Calculated properties

LaSmRh4Si4 [Cmmm] (+0.5% biaxial strain in the (010) plane) was studied in CHGNet 0.3.0 (machine-learned potential), where its direction-averaged in-plane stress σ_ip (positive for tension) equals 0.597 GPa.

Pt4CaSrSb4 [No. 99] (+1.5% biaxial strain in the (001) plane) was studied in DFT (PBEsol), where its direction-averaged in-plane stress σ_ip (positive for tension) equals 1.247 GPa.

Within r2SCAN meta-GGA, CuMnLi14O9 [No. 143] (+3% biaxial strain in the (0001) plane) is found to have a direction-averaged in-plane stress σ_ip (positive for tension) of 4.056 GPa.

Within r2SCAN meta-GGA, TaNbO5 [Pm] (+1.6% biaxial strain in the (001) plane) is found to have a direction-averaged in-plane stress σ_ip (positive for tension) of 7.525 GPa.

Within DFT (PBEsol), AlCu4 [No. 198] (+1% biaxial strain in the (001) plane) is found to have a direction-averaged in-plane stress σ_ip (positive for tension) of 1.578 GPa.

Pt4UB [No. 191] (+1.5% biaxial strain in the (11-20) plane, other dimensions held) was studied in r2SCAN meta-GGA (remark: doubtful), where its direction-averaged in-plane stress σ_ip (positive for tension) equals 5.715 GPa.